Calculated properties

formula & symmetry & case & functional & remark & defect formation energy [eV] \\
\hline
YSc3B8 & P6/mmm & neutral C interstitial, 24-atom supercell, referenced to the pure elements & PBEsol & - & 2.56 \\
GaAlAs2 & R3m & neutral As-on-Ga antisite (site 2 of 2), 32-atom cell, from the pure elements & MACE-MPA-0 (machine-learned potential) & - & 1.59 \\
CuAu-ordered GaAlN2 & P-4m2 & neutral Ga vacancy, 32-atom cell, from the pure elements & PBE & doubtful: it includes the strain energy of another functional's geometry & 6.86 \\
CdZn2Te3 & Cm & neutral Cd vacancy (site 1 of 2), 36-atom cell, from the pure elements & PBE & - & 2.20 \\